- monoclinic hafnium(IV) oxide [No. 14], vacancy-niobium pair (v_{O}–Nb_{Hf}), charge 0, spin 1/2, on the O site with 4 Hf at a mean 2.20 Å, about C1 symmetry, nucleus: Hf with 6 O at 2.06 to 2.19 Å, 3.35 Å from the atom with the most spin: HSE spin density integrated over the atom's Voronoi cell -0.011 electrons, atomic s spin population ρs (PAW sphere) -0.001 electrons, spin-up minus spin-down p occupation in the atom's PAW sphere -0.001 electrons, d-projected spin magnetization within the atom's PAW sphere -0.002 electrons
- ordered Hf0.5Zr0.5O2 [No. 7], tungsten-lanthanum pair (W_{Hf}–La_{Zr}), polar orthorhombic phase, Hf and Zr in alternate (001) planes, charge -1, spin 1, about C1 symmetry, nucleus: W with 7 O at 1.93 to 2.26 Å, part of the defect and with the most spin: DD-PBE0 on HSE06 geometries spin density integrated over the atom's Voronoi cell 1.485 electrons
- 3C-carborundum [No. 216], substitutional scandium on the silicon site (Sc_{Si}), 3C polytype, charge 0, spin 1/2, about C3v symmetry, nucleus: Si with 4 C at 1.88 to 1.89 Å, 3.57 Å from the atom with the most spin, mean of 3 alike: PBEsol on HSE06 geometries spin density integrated over the atom's Voronoi cell 0.001 electrons
- diamond cubic elemental silicon, chromium-gold pair (Cr_{i}–Au_{Si}), charge -1, spin 2, about Cs symmetry, nucleus: Cr with 9 Si at 2.48 to 2.80 Å and 1 Au at 2.59 Å, part of the defect and with the most spin: PBEsol on HSE06 geometries (remark: not a gapped ground state in this method; sensitive to the k-mesh) spin density integrated over the atom's Voronoi cell 2.670 electrons